DFT results

compound  case  functional  remark  energy relative to the start at s = 0.22 Å [meV per 4-atom cell]  energy relative to the start at s = 0.51 Å [meV per 4-atom cell]  energy relative to the start at s = 0.76 Å [meV per 4-atom cell]  energy relative to the start at s = 1.28 Å [meV per 4-atom cell]  energy relative to the start at s = 1.62 Å [meV per 4-atom cell]
2D GeS (monolayer, SnS prototype)  at +2% biaxial strain, uniform polarization reversal at fixed lattice, s is the path length over all atoms  r²SCAN+rVV10  not checked against measurements  84.1  452.1  638.7  279.4  242.8